Formula & System & Method & Remark & Thermodynamic threshold energy at 0 K [eV] \\
\hline
reaction IrHCl$_2$(g) + e⁻ → IrHCl⁺(g) + Cl⁻(g) + e⁻ & - & PBE0-D3(BJ)//ωB97X-D3(BJ) & not checked against measurements & 9.31 \\
WBr4⁻ formation by electron attachment to gas-phase WOBr4 with loss of a neutral oxygen atom & - & PBE0-D3(BJ)//ωB97X-D3(BJ) & not checked against measurements & 3.48 \\
O⁻ production by DEA to gas-phase RhOCl2 with RhCl2 as the neutral fragment & - & r2SCAN-D4//ωB97X-D3(BJ) & not checked against measurements & 2.56 \\
gas-phase dissociative ionization e⁻ + HfCp2F → HfCp2 + F⁺ + 2 e⁻ & - & B2GP-PLYP-D3(BJ)//ωB97X-D3(BJ) & not checked against measurements; a ground state's spin is unsure & 24.22 \\
e + CH$_3$CF=CH$_2$ → CH$_3$CFCH + H+ + 2e (dissociative ionization, gas phase) & parent molecule: 2-fluoropropene & PBE0-D3(BJ)//ωB97X-D3(BJ) & - & 18.40 \\
the gas-phase dissociative ionization e⁻ + CF3CN → CF2CN⁺ + F + 2 e⁻ & parent molecule: trifluoroacetonitrile & PBE0-D3(BJ)//ωB97X-D3(BJ) & - & 14.39 \\
gas-phase dissociative electron attachment e⁻ + TeH(SiMe3) → TeH⁻ + SiMe3 & - & CCSD(T)//ωB97X-D3(BJ) & not checked against measurements & 0.88 \\
gas-phase reaction e + SiFCl$_2$I → SiFClI + Cl⁺ + 2e & - & CCSD(T)//ωB97X-D3(BJ) & not checked against measurements & 17.57 \\
the gas-phase dissociative ionization e⁻ + Mo(PF3) → Mo⁺ + PF3 + 2 e⁻ & - & PBE0-D3(BJ)//ωB97X-D3(BJ) & not checked against measurements; a ground state's spin is unsure & 7.37 \\
the gas-phase ion-pair formation e⁻ + BCl3(NCMe) → BCl2(NCMe)⁺ + Cl⁻ + e⁻ & NCMe: acetonitrile & PBE0-D3(BJ)//ωB97X-D3(BJ) & not checked against measurements & 6.46 \\
gas-phase dissociative ionization e⁻ + GaCl2(OtBu) → GaCl2⁺ + OtBu + 2 e⁻ & - & B2GP-PLYP-D3(BJ)//ωB97X-D3(BJ) & not checked against measurements & 11.98 \\
gas-phase dissociative ionization e⁻ + SH(OMe) → S(OMe) + H⁺ + 2 e⁻ & - & B2GP-PLYP-D3(BJ)//ωB97X-D3(BJ) & not checked against measurements & 16.72 \\
reaction CF$_3$CH=CF$_2$(g) + e⁻ → CF$_2$CHCF$_2$⁻(g) + F(g) & parent molecule: 1,1,3,3,3-pentafluoropropene & CCSD(T)//ωB97X-D3(BJ) & not checked against measurements & 4.05 \\
H-loss channel forming CCl$_2$I⁻ in DEA to gaseous CHCl$_2$I & - & ωB97M-V//ωB97X-D3(BJ) & not checked against measurements & 1.77 \\
gas-phase dissociative ionization e⁻ + ZnEt(NiPr2) → Zn(NiPr2) + C2H5⁺ + 2 e⁻ & - & B2GP-PLYP-D3(BJ)//ωB97X-D3(BJ) & not checked against measurements & 11.05 \\
reaction TiF$_4$(NH$_3$)(g) + e⁻ → TiF$_4$⁻(g) + NH$_3$(g) & - & ωB97M-V//ωB97X-D3(BJ) & not checked against measurements & -1.01 \\
electron-impact dissociative attachment of SiHF$_3$ gas forming SiHF$_2$ and F⁻ & - & ωB97M-V//ωB97X-D3(BJ) & not checked against measurements & 3.66 \\
gas-phase ion-pair formation e⁻ + 1-C4F8 → C2F5⁺ + C2F3⁻ + e⁻ & parent molecule: octafluoro-1-butene & r2SCAN-D4//ωB97X-D3(BJ) & not checked against measurements & 11.44 \\
electron attachment to an isolated GeF(NH$_2$)$_2$ molecule with dissociation into neutral GeF(NH$_2$) and the NH$_2$⁻ anion & - & ωB97M-V//ωB97X-D3(BJ) & not checked against measurements & 0.63 \\
Br-loss channel forming MoO$_2$⁻ in DEA to gaseous MoO$_2$Br & - & CCSD(T)//ωB97X-D3(BJ) & not checked against measurements; some of this molecule's thresholds have a large triples correction & 1.91 \\
gas-phase EI fragmentation ClNO + e⁻ → [NO]⁺ + Cl + 2e⁻ & - & CCSD(T)//ωB97X-D3(BJ) & not checked against measurements & 10.74 \\
gas-phase dissociative ionization e⁻ + Hf(MeCp)2Me(OMe) → Hf(MeCp)Me(OMe) + MeCp⁺ + 2 e⁻ & - & r2SCAN-D4//ωB97X-D3(BJ) & not checked against measurements; a ground state's spin is unsure & 11.67 \\
electron-impact dissociative attachment of NiOBr gas forming NiBr and O⁻ & - & B2GP-PLYP-D3(BJ)//ωB97X-D3(BJ) & not checked against measurements & 1.13 \\
gas-phase ion-pair formation e⁻ + SbH2(OiPr) → SbH2⁻ + OiPr⁺ (rearranged) + e⁻ & - & r2SCAN-D4//ωB97X-D3(BJ) & not checked against measurements & 6.97 \\